Computed values

We ran r2SCAN meta-GGA on ZrRe [R-3m] (no spin) and found that its mean atomic volume is 19 Å³/atom.

When NaOH [Amm2] is calculated with HSE06 hybrid DFT, the computed E_gap is 5.1 eV.

We ran r2SCAN+rVV10 on Nd2TiNb2O10 [P21/c] (remark: 4f moments left out) and found that its net spin moment is 0.0 Bohr magnetons per atom.

When EuTa2B6 [Immm] is calculated with r2SCAN meta-GGA, the shear elastic modulus is 162 GPa and the Young's modulus is 388 GPa.